First-principles data

When a near-interfacial dangling bond on a C atom that replaces a top-layer Si and bonds to three other C atoms in SiO₂-covered polar-face 4H-SiC (model 4) (0.9 Å into the 4H-SiC from interface 1, the Si face, (0001), of 4H-SiC against SiO2, total charge 0, reaction: C-H + NH3 → C-NH2 + H2) is calculated with HISS (remark: one path at one site in one model; the bonds that change differ from those named; not checked against measurements), the IS energy vs. isolated neutral passivated site + NH₃(g) is 0.57 eV, the ΔE_TS relative to a lone neutral passivated DB and NH₃ gas is 4.59 eV and the energy of the final state with respect to the neutral passivated site alone and a free NH₃ molecule is 1.45 eV.